Computed values

When a neutral Ge-on-Si antisite in Al2GeSiO7 (Cc) (44-atom cell) is calculated with DFT-HSE06, the mean outward shift of the defect site's first shell of neighbours is 0.105 Å and the largest shift of a host atom is 0.150 Å. We ran DFT-r2SCAN on Va$_\text{Rh}^{×}$ in YRhAl$_5$ (P4/mmm) (56-atom simulation cell) and found that its mean outward shift of the defect site's first shell of neighbours is -0.058 Å and its largest shift of a host atom is 0.072 Å. When S$_\text{Se}^{×}$ (site 1 of 3) in GaPSSe$_3$ (P1) (36-atom simulation cell) is calculated with DFT-HSE06, the mean outward shift of the defect site's first shell of neighbours is -0.047 Å and the largest shift of a host atom is 0.085 Å. When Va$_\text{Zr}^{×}$ (6-fold site) in Zr$_3$Ge$_2$ (P4/mbm) (30-atom simulation cell) is calculated with DFT-r2SCAN, the mean outward shift of the defect site's first shell of neighbours is -0.027 Å and the largest shift of a host atom is 0.084 Å. We ran DFT-r2SCAN on Va$_\text{C}^{×}$ in Ti$_5$CN$_4$ (I4/mmm) (50-atom simulation cell) and found that its mean outward shift of the defect site's first shell of neighbours is 0.091 Å and its largest shift of a host atom is 0.133 Å. When In$_\text{Te}^{×}$ in InGa$_3$TeSe$_3$ (P3m1) (32-atom simulation cell) is calculated with r2SCAN+D3(BJ), the mean outward shift of the defect site's first shell of neighbours is -0.110 Å and the largest shift of a host atom is 0.112 Å. We ran DFT-r2SCAN on Ag$_\text{Sn}^{×}$ in Ag$_7$Sn (Fm$\bar{3}$m) (32-atom simulation cell) and found that its mean outward shift of the defect site's first shell of neighbours is -0.032 Å and its largest shift of a host atom is 0.032 Å. We ran DFT-r2SCAN on Va$_\text{F}^{×}$ (1-fold site) in ThTl$_2$F$_6$ (P$\bar{6}$2m) (27-atom simulation cell) and found that its mean outward shift of the defect site's first shell of neighbours is 0.283 Å and its largest shift of a host atom is 0.377 Å. We ran DFT-r2SCAN on Va$_\text{Ca}^{×}$ in Ca$_2$RhIn$_3$ (P6$_3$/mmc) (36-atom simulation cell) and found that its mean outward shift of the defect site's first shell of neighbours is -0.026 Å and its largest shift of a host atom is 0.176 Å. When a neutral S vacancy (site 4 of 5) in Cd6S5Se (Cm) (24-atom cell) is calculated with DFT-r2SCAN, the mean outward shift of the defect site's first shell of neighbours is -0.187 Å and the largest shift of a host atom is 0.902 Å. We ran DFT-r2SCAN on La$_\text{Au}^{×}$ (site 1 of 3) in La$_2$Au$_4$GaSi$_3$ (P$\bar{4}$m2) (30-atom simulation cell) and found that its mean outward shift of the defect site's first shell of neighbours is 0.271 Å and its largest shift of a host atom is 0.278 Å. We ran DFT-r2SCAN on a neutral Hf-on-Fe antisite (16-fold site) in HfFe5 (F-43m) (24-atom cell) and found that its mean outward shift of the defect site's first shell of neighbours is 0.028 Å and its largest shift of a host atom is 0.072 Å. We ran DFT-r2SCAN on Va$_\text{Zr}^{×}$ in ZrTi$_3$N (Pm$\bar{3}$m) (35-atom simulation cell) and found that its mean outward shift of the defect site's first shell of neighbours is 0.004 Å and its largest shift of a host atom is 0.057 Å. When Va$_\text{Mg}^{×}$ (site 1 of 2) in Mg$_2$CdZn$_4$O$_7$ (Cm) (28-atom simulation cell) is calculated with DFT-r2SCAN, the mean outward shift of the defect site's first shell of neighbours is 0.319 Å and the largest shift of a host atom is 0.407 Å. When Va$_\text{Ni}^{×}$ (14-fold site) in YFe$_4$Ni$_8$ (C2/m) (26-atom simulation cell) is calculated with DFT-r2SCAN, the mean outward shift of the defect site's first shell of neighbours is -0.006 Å and the largest shift of a host atom is 0.140 Å. When Cu$_\text{Pt}^{×}$ in Pt$_2$CuIn (I4/mmm) (32-atom simulation cell) is calculated with DFT-r2SCAN, the mean outward shift of the defect site's first shell of neighbours is -0.024 Å and the largest shift of a host atom is 0.065 Å. We ran DFT-r2SCAN on Va$_\text{Si}^{×}$ (site 3 of 4) in CaY$_3$Si$_8$ (P$\bar{4}$m2) (24-atom simulation cell) and found that its mean outward shift of the defect site's first shell of neighbours is -0.364 Å and its largest shift of a host atom is 0.393 Å. When Va$_\text{O}^{×}$ (site 4 of 4) in Ba$_2$V$_5$O$_9$ (P4/mmm) (32-atom simulation cell) is calculated with DFT-r2SCAN (remark: doubtful), the mean outward shift of the defect site's first shell of neighbours is 0.055 Å and the largest shift of a host atom is 0.169 Å. We ran DFT-r2SCAN on Va$_\text{Sr}^{×}$ in Sr$_2$PtH$_4$ (I4/mmm) (35-atom simulation cell) and found that its mean outward shift of the defect site's first shell of neighbours is -0.226 Å and its largest shift of a host atom is 0.954 Å. When a neutral Hf vacancy (next to 3 S) in Hf3S3Se2Te (P3m1) (36-atom cell) is calculated with r2SCAN+D3(BJ), the mean outward shift of the defect site's first shell of neighbours is -0.049 Å and the largest shift of a host atom is 0.404 Å. We ran DFT-r2SCAN on Va$_\text{Ti}^{×}$ (site 3 of 4) in Ti$_6$InBi (Amm2) (32-atom simulation cell) and found that its mean outward shift of the defect site's first shell of neighbours is -0.012 Å and its largest shift of a host atom is 0.125 Å. When Va$_\text{Al}^{×}$ in CrFe$_2$Al (P4/mmm) (32-atom simulation cell) is calculated with DFT-r2SCAN (remark: doubtful), the mean outward shift of the defect site's first shell of neighbours is -0.026 Å and the largest shift of a host atom is 0.068 Å. When Va$_\text{U}^{×}$ in U$_4$Re$_7$Si$_6$ (Im$\bar{3}$m) (34-atom simulation cell) is calculated with DFT-r2SCAN, the mean outward shift of the defect site's first shell of neighbours is -0.107 Å and the largest shift of a host atom is 0.150 Å. When Al$_\text{Mn}^{×}$ (6-fold site) in Mn$_3$Al$_2$B$_2$ (Cmmm) (35-atom simulation cell) is calculated with DFT-PBEsol, the mean outward shift of the defect site's first shell of neighbours is 0.046 Å and the largest shift of a host atom is 0.085 Å. We ran DFT-HSE06 on Va$_\text{S}^{×}$ (site 1 of 3) in InGaS$_3$ (P6$_1$) (30-atom simulation cell) and found that its mean outward shift of the defect site's first shell of neighbours is -0.148 Å and its largest shift of a host atom is 0.675 Å. We ran DFT-r2SCAN on Va$_\text{In}^{×}$ (next to 1 As and 3 P) in In$_4$P$_3$As (Pmm2) (32-atom simulation cell) and found that its mean outward shift of the defect site's first shell of neighbours is -0.193 Å and its largest shift of a host atom is 0.354 Å. When a neutral Ta vacancy in Ta2O5 (Cmmm) (28-atom cell) is calculated with DFT-r2SCAN, the mean outward shift of the defect site's first shell of neighbours is -0.082 Å and the largest shift of a host atom is 1.286 Å. When Ti$_\text{Zn}^{×}$ in Ti$_4$ZnN$_2$ (Cmcm) (42-atom simulation cell) is calculated with DFT-r2SCAN, the mean outward shift of the defect site's first shell of neighbours is -0.004 Å and the largest shift of a host atom is 0.048 Å. When Te$_\text{S}^{×}$ in Cd$_4$SSe$_2$Te (Amm2) (32-atom simulation cell) is calculated with DFT-HSE06, the mean outward shift of the defect site's first shell of neighbours is 0.212 Å and the largest shift of a host atom is 0.225 Å. When Va$_\text{Ba}^{×}$ in BaIn$_2$O$_4$ (Fd$\bar{3}$m) (28-atom simulation cell) is calculated with DFT-r2SCAN, the mean outward shift of the defect site's first shell of neighbours is 0.028 Å and the largest shift of a host atom is 0.112 Å. When Zn$_\text{Au}^{×}$ in Zr$_2$AuZn (P4/mmm) (32-atom simulation cell) is calculated with DFT-r2SCAN, the mean outward shift of the defect site's first shell of neighbours is -0.027 Å and the largest shift of a host atom is 0.070 Å. We ran r2SCAN+D3(BJ) on a neutral In vacancy (site 2 of 6) in In6SSe8 (Cm) (45-atom cell) (remark: doubtful: the cells may differ in a second way, such as a distortion that only some of them made, so their differences needn't come from the stated change) and found that its mean outward shift of the defect site's first shell of neighbours is -0.408 Å.